DFT results

Compound & System & Functional & Remark & Result \\
\hline
bare Ru(0001) substrate & ordered monolayer of the thiol C6H6S (R-SH → RS* + ½ H2, R = phenyl) & optB88-vdW on rev-vdW-DF2 geometries & not checked against measurements; a small difference, which magnifies errors & reaction energy per added molecule (on going from 3.17 to 3.97 per nm², negative if favourable) -2.0 eV; reaction energy per added molecule (on going from 3.97 to 4.54 per nm², negative if favourable) -2.3 eV \\
pristine (0001) face of the α polymorph of Al2O3 & ordered monolayer of the carboxylic acid C19H38O2 (R-COOH → RCOO* + H*, R = octadecyl, H* on a surface anion) & r²SCAN+rVV10 on rev-vdW-DF2 geometries & not checked against measurements; a small difference, which magnifies errors & reaction energy per added molecule (on going from 3.41 to 5.11 per nm², negative if favourable) -3.1 eV \\